Sb$_2$S$_3$ (space group R$\bar{3}$m), under biaxial strain of +1.5% in the (0001) plane, other dimensions fixed by PBE+D3(BJ) -> lowest q = 0 optical phonon frequency ν$_{opt}$ (minus sign if imaginary) 53.92 cm⁻¹
SnGe3Te4 (space group C2/m), +0.8% uniaxial strain along [001] by DFT-PBEsol -> d$_{max}$ from Ge to its first coordination shell 3.018 Å, average transverse strain -0.213 %
ordered Rb$_{0.6}$Na$_{0.4}$Br (space group I4/mmm) by hybrid DFT (HSE06) -> theoretical energy gap 4.96 eV
Ti$_2$ZrBa$_3$O$_9$ (space group Cmm2), under biaxial strain of +0.8% in the (100) plane by DFT (r2SCAN) -> unit-cell parameter a 5.694 Å, b-axis length 17.30 Å, c-axis lattice parameter 4.204 Å, crystal density 5.957 g/cc, avg. NN distance r$_{NN}$ 2.122 Å, minimum first-shell distance around Zr 2.082 Å
TiZr$_2$HfO$_8$ (space group R$\bar{3}$m) by DFT-PBEsol -> hole effective mass m$_h$* harmonically averaged over directions 0.732 mₑ
Cd2SSe (space group Cm) by DFT-PBEsol -> average electron effective mass 0.08 mₑ
ZnSiP$_2$ (space group P3m1) by DFT-PBEsol -> DOS near E$_F$ (about ±0.2 eV) 0.227 states/eV per atom, mean Fermi velocity ⟨v$_F$⟩ 3.709 10⁵ m/s
Tl$_3$AsS$_3$ (space group R3m), under biaxial strain of +1% in the (11$\bar{2}$0) plane by rSCAN -> average electron effective mass 0.35 mₑ
CuLiCl$_2$ (space group R$\bar{3}$m), 6 GPa by DFT-PBE -> hole effective mass m$_h$* harmonically averaged over directions 1.570 mₑ
ordered Ta$_{1.5}$Nb$_{0.5}$Se$_5$ (space group Pm) by MACE-MPA-0 (machine-learned potential) (remark: without LO-TO splitting) -> highest-frequency Γ mode without LO–TO splitting 216 cm⁻¹
GaBiSe$_2$Te (space group P3m1), 1 GPa by DFT (LDA) -> theoretical energy gap 0.00 eV
WVSe$_2$Te$_2$ (space group P3m1), in the unit cell of NbWSe$_2$Te$_2$ by DFT-PBE -> net magnetization 0.15 μ_B/atom
In3PSb2 (space group P3m1) by DFT (r2SCAN) (remark: doubtful: it includes the strain energy of another functional's geometry) -> E$_{form}$ -0.23 eV/atom
LuYZrTa (space group Pmm2), -0.75% biaxial strain in the (001) plane by DFT (r2SCAN) -> d$_{max}$ from Y to its first coordination shell 3.475 Å, ε$_⊥$ (normal to the (001) plane) 0.679 %
BiSbSTe2 (space group R3m) by PBE0@PBE -> theoretical energy gap 1.29 eV
zincblende Si$_{0.5}$Ge$_{0.5}$, under biaxial strain of -0.75% in the (001) plane by PET-MAD-S 1.6 (machine-learned potential) -> lowest q = 0 optical phonon frequency ν$_{opt}$ (minus sign if imaginary) 415.4 cm⁻¹